Task: estimate the LDA result for ordered Si0.5Ge0.5S2 [P2_1, #4] (remark: doubtful: it includes the strain energy of another functional's geometry).
Answer: energy of mixing ΔE_mix (reference states: SiS2 and GeS2, both in space group P21/c) 0.084 meV atom⁻¹